First-principles data

Na2P2S6 in P21/m, no. 11
functional: DFT (r2SCAN)
low-frequency dielectric constant: 6

Pb2HgCrO6 (lead mercury chromium oxide) in P-1, no. 2
functional: r2SCAN and r2SCAN+rVV10
low-frequency dielectric constant: 15

Sr3Si2As4 in C2/c
functional: r2SCAN and r2SCAN+rVV10
low-frequency dielectric constant: 14

tetragonal ruthenium sesquisilicide in P-4c2, no. 116
functional: DFT (r2SCAN)
low-frequency dielectric constant: 102

GdNiO2 in C2/m
functional: PBEsol+U
low-frequency dielectric constant: 12

Ga2SiO4F2 in Pnma, no. 62
functional: DFT (r2SCAN)
low-frequency dielectric constant: 8

Mg6SeS5 in C2/m, no. 12
functional: DFT (r2SCAN)
low-frequency dielectric constant: 15

MnPO4 in Pnma
functional: r2SCAN+U and HSE06
low-frequency dielectric constant: 9

WO3 in P21/c
functional: DFT (r2SCAN)
low-frequency dielectric constant: 74
experiment: WO3 (monoclinic, P21/c): static permittivity = 1000 (298 K, approximate value)

LaAsS3 in Pna21, no. 33
functional: DFT (r2SCAN)
low-frequency dielectric constant: 20

ordered Mg0.5Zn0.5Se in P3m1, no. 156
functional: r2SCAN and r2SCAN+rVV10
low-frequency dielectric constant: 8

Ba3Cu3Sc4O12 (barium copper scandium oxide) in I4/mcm, no. 140
functional: r2SCAN and HSE06
low-frequency dielectric constant: 23

Ba5B4O10F2 in C2/c, no. 15
functional: DFT (r2SCAN)
low-frequency dielectric constant: 12

Fe4O5 (iron oxide) in Cmcm, no. 63
functional: r2SCAN+U and HSE06
low-frequency dielectric constant: 23

SrAlH5 in Pbcm
functional: DFT (r2SCAN)
low-frequency dielectric constant: 14

GdCuO3 (gadolinium copper oxide) in Pnma, no. 62
functional: r2SCAN and HSE06
low-frequency dielectric constant: 14